| Compound | Space group | Case | Functional | Remark | VBM depth below vacuum [eV] |
|---|---|---|---|---|---|
| trigonal CuScSe2 | P3m1 | (11-20) slab, 15.5 Å film | HISS | - | 5.7 |
| Ga3InSe3S | - | Fe_Ga (next to 1 In, 1 S and 2 Se) in a sheet, 1 in 12 | optPBE-vdW | - | 5.4 |
| orthorhombic Sc2Se3 | Fddd | (010) slab, 10.7 Å film | HSE06 | - | 5.9 |
| MoO2 | - | (111) film, about 8 Å thick, with S for the outermost O | HSE06 | doubtful: the run may have ended in a false, metastable or unconverged electronic or spin state | 6.5 |
| triclinic CdLiBO3 | P-1 | (110) slab, 8.8 Å film | GAM | - | 5.2 |
| Sc2Te3 | R-3c | (10-11) surface, 8.9 Å film | SCAN+rVV10 | - | 5.6 |
| monoclinic TiBaS4 | C2/c | (001) slab, 13.9 Å film | HISS | - | 6.1 |
| monoclinic HfTeSe4 | P2/m | sheet, 4 layers | rVV10 | - | 5.7 |
| monoclinic CdGePAs | Cc | (010) slab, 12.4 Å film | r2SCAN | - | 5.4 |
| Ba2SrS3 | Immm | (001) surface, 13.2 Å film | LDA | - | 4.0 |
| TlHBr2 | I4/mcm | (100) surface, 14.7 Å film | LDA | - | 6.4 |
| zinc blende BePo | - | (110) slab, 6.2 Å film | TASK | - | 5.1 |